DFT results

At the PBEsol on HSE06 geometries level, N substituting for O adjacent to La substituting for Zr in HfZrO4 [Pc] (polar orthorhombic phase, Hf and Zr in alternate (001) planes, charge +1, spin 1/2, on the O site with 2 Hf and 2 Zr at a mean 2.19 Å, about C1 symmetry, nucleus: Zr with 6 O at 1.97 to 2.25 Å and 1 N at 2.17 Å, 2.17 Å from the atom with the most spin) (remark: the isotropic part lacks core polarization) shows an axial ⁹¹Zr hyperfine coupling b (A∥ = a + 2b) of 0.28 MHz. At the PBEsol on HSE06 geometries level, Ga substituting for Zr adjacent to C substituting for O in m-ZrO2 (charge +2, spin 1/2, on the O site with 3 Zr at a mean 2.09 Å, about C1 symmetry, nucleus: Zr with 7 O at 2.05 to 2.28 Å, 3.11 Å from the atom with the most spin) (remark: the isotropic part lacks core polarization) shows an axial ⁹¹Zr hyperfine coupling b (A∥ = a + 2b) of -1.82 MHz.